{"formula": "4H-SiC", "case": "Si antisite on the C site next to a F interstitial defect, 4H polytype, charge 0, spin 1/2, on the hexagonal site of C, about Cs symmetry, nucleus: Si with 3 C at 1.84 to 1.91 Å, 1 F at 2.07 Å and 1 Si at 2.22 Å, 2.22 Å from the atom with the most spin", "xc": "hybrid DFT (HSE06)", "remark": "this charge is never the stable one; the isotropic part lacks core polarization", "²⁹Si HFC A_xx (principal value of smallest magnitude) [MHz]": -32.4, "middle principal silicon-29 HFC value by magnitude [MHz]": -32.4, "largest-magnitude principal component of A(²⁹Si) [MHz]": -75.3}
{"formula": "diamond cubic Si", "sg": "Fd-3m", "case": "Se on Si's site next to Sn on Si's site, charge +1, spin 1/2, about C3v symmetry, nucleus: Si with 4 Si at 2.36 Å, 5.81 Å from the atom with the most spin, mean of 6 alike", "xc": "hybrid DFT (HSE06)", "remark": "probably depends on the cell's size; the isotropic part lacks core polarization", "²⁹Si HFC A_xx (principal value of smallest magnitude) [MHz]": -15.6, "middle principal silicon-29 HFC value by magnitude [MHz]": -15.8, "largest-magnitude principal component of A(²⁹Si) [MHz]": -17.2}
{"formula": "β-Si3N4", "case": "substitutional Tc on the Si site, charge -2, spin 1/2, about C1 symmetry, nucleus: Si with 4 N at 1.65 to 1.76 Å, 3.03 Å from the atom with the most spin", "xc": "hybrid DFT (HSE06)", "remark": "the isotropic part lacks core polarization", "²⁹Si HFC A_xx (principal value of smallest magnitude) [MHz]": -32.7, "middle principal silicon-29 HFC value by magnitude [MHz]": -33.3, "largest-magnitude principal component of A(²⁹Si) [MHz]": -37.0}